With HSE06 on r2SCAN geometries, we obtain for an O atom (bonded to 3 In and 1 Ga; 2.25 Å from the defect) at an O vacancy holding two H (charge +2; as one H on metal and a hydroxyl; the missing O was bonded to 2 Ga and 1 Zn; nearest metals Ga at 2.0 Å, Zn at 2.1 Å, Ga at 2.5 Å, Ga at 3.1 Å and In at 3.4 Å) in amorphous InGaZnO4 (remark: such values missed their lab check; a learned potential made the glass) a ¹⁷O quadrupolar coupling constant C_Q of 1.30 MHz.
With DFT (r2SCAN), we obtain for an O atom (bonded to 2 In and 2 Ga at 1.87 to 2.64 Å) in amorphous oxide of In and Ga in the atomic ratio 3:1 (quenched sample no. 2, free of defects) (remark: such values missed their lab check; a learned potential made the glass) a ¹⁷O quadrupolar coupling constant C_Q of 3.83 MHz and an EFG asymmetry parameter η of 0.54.
With LAK on r2SCAN geometries, we obtain for an O atom (bonded to 2 In and 2 Zn; to 2 In and 1 Zn without the defect; 3.47 Å from the defect) at interstitial H (charge +1; as a hydroxyl; nearest metals Ga at 2.3 Å, Zn at 2.5 Å, In at 2.6 Å, In at 2.9 Å and Ga at 2.9 Å) in In-Ga-Zn oxide (amorphous, 1:3:6 metal atomic ratio) (remark: such values missed their lab check; a learned potential made the glass) a ¹⁷O quadrupolar coupling constant C_Q of -2.65 MHz.
With LAK on r2SCAN geometries, we obtain for an O atom (bonded to 2 In and 2 Zn; 2.72 Å from the defect) at an O vacancy holding two H (charge +2; as one H on metal and a hydroxyl; the missing O was bonded to 3 In and 1 Zn; nearest metals In at 2.0 Å, Zn at 2.1 Å, In at 2.3 Å, In at 2.7 Å and Ga at 3.1 Å) in In-Ga-Zn oxide (amorphous, 4:2:3 metal atomic ratio) (remark: such values missed their lab check; a learned potential made the glass) a ¹⁷O quadrupolar coupling constant C_Q of 2.59 MHz.
Calculations on an O atom (bonded to 1 In, 1 Ga and 1 Zn; 2.80 Å from the defect) at an O vacancy holding one H (charge +1; as H on metal; the missing O was bonded to 2 In and 2 Zn; nearest metals Zn at 1.9 Å, In at 2.1 Å, In at 2.5 Å, Zn at 3.0 Å and Ga at 3.4 Å) in In-Ga-Zn oxide (amorphous, 1:1:2 metal atomic ratio) with LAK on r2SCAN geometries (remark: such values missed their lab check; a learned potential made the glass) yield a ¹⁷O quadrupolar coupling constant C_Q of 4.14 MHz.
Calculations on an O atom (bonded to 2 Ga and 1 Zn at 1.82 to 2.00 Å) (the lower in coupling of 2 such) in amorphous In-Ga-Zn oxide (In:Ga:Zn = 1:3:2) (defect-free, quenched sample 1) with DFT (r2SCAN) (remark: such values missed their lab check; a learned potential made the glass) yield a ¹⁷O quadrupolar coupling constant C_Q of 4.36 MHz and an EFG asymmetry parameter η of 0.72.
Calculations on an O atom (bonded to 2 In and 1 Zn; 2.34 Å from the defect) at interstitial H (charge +1; as a hydroxyl; nearest metals Zn at 2.4 Å, Ga at 2.5 Å, In at 2.7 Å, Zn at 2.8 Å and Ga at 3.1 Å) in In-Ga-Zn oxide (amorphous, 2:1:1 metal atomic ratio) with DFT (r2SCAN) (remark: such values missed their lab check; a learned potential made the glass) yield a ¹⁷O quadrupolar coupling constant C_Q of 2.72 MHz and an EFG asymmetry parameter η of 0.22.
Calculations on an O atom (bonded to 2 In and 1 Zn; 3.12 Å from the defect) at interstitial H (charge +1; as a hydroxyl; nearest metals Zn at 2.4 Å, In at 2.7 Å, In at 2.9 Å, In at 2.9 Å and In at 2.9 Å) in amorphous In-Ga-Zn oxide (In:Ga:Zn = 5:1:3) with DFT (r2SCAN) (remark: such values missed their lab check; a learned potential made the glass; includes a lasting rearrangement of the glass) yield a ¹⁷O quadrupolar coupling constant C_Q of 5.33 MHz and an EFG asymmetry parameter η of 0.57.
With HSE06 on r2SCAN geometries, we obtain for an O atom (bonded to 1 In, 2 Ga and 1 Zn at 1.85 to 2.19 Å) in In-Ga-Zn oxide (amorphous, 2:1:2 metal atomic ratio) (quenched sample no. 1, free of defects) (remark: such values missed their lab check; a learned potential made the glass) a ¹⁷O quadrupolar coupling constant C_Q of 2.73 MHz.
With LAK on r2SCAN geometries, we obtain for an O atom (bonded to 2 In and 1 Ga; 2.78 Å from the defect) at an O vacancy (charge 0; the missing O was bonded to 4 In; nearest metals In at 1.9 Å, In at 2.1 Å, In at 2.2 Å, Ga at 3.3 Å and In at 3.6 Å) in amorphous oxide of In and Ga in the atomic ratio 1:2 (remark: such values missed their lab check; a learned potential made the glass) a ¹⁷O quadrupolar coupling constant C_Q of 5.19 MHz.
Calculations on an O atom (bonded to 2 Ga and 1 Zn; 2.60 Å from the defect) at an O vacancy holding one H (charge +1; as H on metal; the missing O was bonded to 3 Ga; nearest metals Ga at 2.0 Å, Ga at 2.4 Å, Ga at 2.5 Å, Ga at 3.1 Å and Zn at 3.5 Å) in amorphous Ga-Zn oxide (Ga:Zn = 5:1) with LAK on r2SCAN geometries (remark: such values missed their lab check; a learned potential made the glass) yield a ¹⁷O quadrupolar coupling constant C_Q of 2.22 MHz.
Calculations on an O atom (bonded to 1 In and 2 Ga; 2.78 Å from the defect) at interstitial H (charge -1; as H on metal; nearest metals Ga at 1.6 Å, In at 1.9 Å, Ga at 2.7 Å, In at 2.9 Å and Ga at 3.0 Å) in amorphous oxide of In and Ga in the atomic ratio 1:1 with LAK on r2SCAN geometries (remark: such values missed their lab check; a learned potential made the glass; usually not the lowest form at this charge) yield a ¹⁷O quadrupolar coupling constant C_Q of 4.51 MHz.